Q: What does DFT (r2SCAN) give for a Ga atom (neighbours O at 1.83, 1.85, 1.88 and 1.90 Å; nearest metal In at 3.02 Å; 4.47 Å from the defect) at an O vacancy (charge +1; the missing O was bonded to 2 In and 2 Ga; nearest metals In at 2.0 Å, Ga at 2.1 Å, Ga at 2.3 Å, In at 2.6 Å and Zn at 2.9 Å) in am-InGaZnO4 (remark: a learned potential made the glass; it may ionize in a larger cell; this form is never the stable one in HSE06)?
A: The integrated s spin density within the atom's PAW sphere is 0.009 electrons, the α minus β p-electron population in the atom's PAW sphere is 0.007 electrons and the spin-up minus spin-down d occupation in the atom's PAW sphere is 0.002 electrons.